Simulation summary

SrHfF6 (R-3m) was studied in PET-MAD-S 1.6+D3(BJ) (machine-learned potential) (remark: without LO-TO splitting), where its top zone-centre optical mode equals 625 cm⁻¹.
AgCu5 (P4/mmm) (pressurized to 10 GPa) was studied in BEEF-vdW (remark: without LO-TO splitting), where its top zone-centre optical mode equals 259 cm⁻¹.